First-principles data

[r²SCAN] La3GaO (space group P4/mmm), neutral Ga interstitial, 25-atom cell, from the pure elements: formation energy = 0.4 eV
[MACE-MPA-0 (machine-learned potential)] Cu7BiO12 (copper bismuth oxide) (space group Im-3, No. 204), neutral C interstitial, 40-atom cell, from the pure elements: formation energy = -1.3 eV
[GGA-PBEsol] L12 AgCu3 (space group Pm-3m, No. 221), neutral Ag on the Cu site, 32-atom cell, Ag-rich: formation energy = 0.3 eV
[LDA] CdZn3STe3 (space group Pm, No. 6), neutral vacancy on the Te sublattice (site 6 of 6), 32-atom cell, from the pure elements (remark: doubtful: it includes the strain energy of another functional's geometry): formation energy = 3.4 eV